Calculated properties

[r2SCAN+rVV10] Tl2CdGeTe4(310) slab in I-42m: surface energy σ = 0.4 J/m^2